Simulation summary

crystal & symmetry & theory & crystal density [g/cm^3] & formation energy with respect to competing phases [meV per atom] & atomisation energy per atom [eV per atom] & DOS at E_F [per eV per atom] \\
\hline
B5AsN4 & P-3m1 & r2SCAN+rVV10 & 2.94 & 353 & 6.17 & 0.11 \\